Simulation summary

SrPbGeSe4 (Ama2, orthorhombic) by hybrid DFT (HSE06) -> onset energy of strong light absorption (abs. coeff. 10/μm) 2.850 eV, reflectivity R(λ = 589 nm) 24.82 %, refractive index n (λ = 589 nm) 2.986, absorption index k at 589 nm 0.000, refractive index n (λ = 193 nm) 2.045, absorption index k at 193 nm 1.957